Simulation summary

We ran HISS on a substitutional Pt impurity in diamond-cubic germanium (space group No. 227) (net spin 0 μB at charge 0 and 1 μB at charge -1) (remark: the spin is unsure; such values missed their lab check) and found that its Franck–Condon relaxation energy in charge state 0 after a vertical transition from charge state -1 is 0.15 eV, its Huang–Rhys factor on the q = 0 potential energy surface, starting from the q = -1 structure is 15, its 1D effective phonon energy ħΩ, charge 0, 0/-1 CCD is 10 meV, its Franck–Condon relaxation energy in charge state -1 after a vertical transition from charge state 0 is 0.15 eV, its Huang–Rhys factor on the q = -1 potential energy surface, starting from the q = 0 structure is 17 and its 1D effective phonon energy ħΩ, charge -1, 0/-1 CCD is 8 meV.
We ran DD-r²SCAN on interstitial Cr in diamond cubic Si (space group Fd-3m) (net spin 5 μB at charge +1 and 4 μB at charge 0) (remark: such values missed their lab check) and found that its Franck–Condon relaxation energy in charge state +1 after a vertical transition from charge state 0 is 0.03 eV, its Huang–Rhys factor on the q = +1 potential energy surface, starting from the q = 0 structure is 1.0, its 1D effective phonon energy ħΩ, charge +1, +1/0 CCD is 29 meV, its Franck–Condon relaxation energy in charge state 0 after a vertical transition from charge state +1 is 0.02 eV, its Huang–Rhys factor on the q = 0 potential energy surface, starting from the q = +1 structure is 0.90 and its 1D effective phonon energy ħΩ, charge 0, +1/0 CCD is 26 meV.